[PET-OMat-S (machine-learned potential)] LuGa3 (space group I4/mmm, No. 139) (remark: without LO-TO splitting): highest phonon wavenumber at q = 0 (without LO–TO splitting) = 184 cm-1
[PET-MAD-S 1.6 (machine-learned potential)] Ta2NbMo3 (space group R-3m) (remark: without LO-TO splitting): highest phonon wavenumber at q = 0 (without LO–TO splitting) = 380 cm-1
[vdW-DF] RhPtAl2 (space group P4/mmm, No. 123) (remark: without LO-TO splitting): highest phonon wavenumber at q = 0 (without LO–TO splitting) = 296 cm-1
[PET-MAD-S 1.6+D3(BJ) (machine-learned potential)] MgBi2Te4 (space group R-3m, No. 166) (remark: without LO-TO splitting): highest phonon wavenumber at q = 0 (without LO–TO splitting) = 215 cm-1
[HSE06 hybrid DFT] PdIn5 (space group P4/mmm) (remark: without LO-TO splitting): highest phonon wavenumber at q = 0 (without LO–TO splitting) = 157 cm-1
[rev-vdW-DF2] LuZnGe (space group P63/mmc, No. 194) (remark: without LO-TO splitting): highest phonon wavenumber at q = 0 (without LO–TO splitting) = 250 cm-1
[HSE06+D3(BJ)] C6H11F6N2P (space group P21/c, No. 14) (remark: without LO-TO splitting): highest phonon wavenumber at q = 0 (without LO–TO splitting) = 3324 cm-1
[MACE-MPA-0 (machine-learned potential)] La3Co2O7 (space group I4/mmm, No. 139) (remark: without LO-TO splitting): highest phonon wavenumber at q = 0 (without LO–TO splitting) = 480 cm-1